Within PBE+D3(BJ), the neutral Mo vacancy (V(Mo)) in MoNbS4 (space group P-6m2, #187) (24-atom cell, μi = μi(pure element)) is found to have a formation energy of 6.84 eV. A (010)-oriented surface of Ba2LaSbO6 (space group C2/m, #12) (6.1 Å thick) was studied in PBE0@PBE, where its calculated band gap equals 4.24 eV. Within DFT (LDA), a freestanding sheet of orthorhombic palladium disulfide (2L) is found to have an electron affinity of 4.90 eV. A freestanding sheet of orthorhombic chromous iodide (1L nanosheet) was studied in PBE+D3(BJ), where its net magnetic moment equals 1.33 μB/atom. A freestanding sheet of Mo4Se5S3 was studied in HSEsol, where its calculated band gap equals 2.14 eV. Within r2SCAN+SOC, C substituting for N (next to 3 Hf and 3 Zr) in HfZrN2 (space group C2/m) (12.5% C) is found to have a density of states within about 0.4 eV of the Fermi level of 0.277 states/eV per atom. A substitutional Li impurity at the Zn site (Li(Zn)) in zinc aluminate spinel (space group Fd-3m, #227) (1 in every 4 substituted) was studied in DFT (LDA), where its substitution energy equals 1.20 eV. zinc telluride (ZnTe) (space group F-43m, #216) was studied in HSE06@PBE, where its calculated smallest direct gap equals 1.901 eV. As measured, ZnTe (F-43m) has a band gap of 2.2 eV (cubic, 298 K).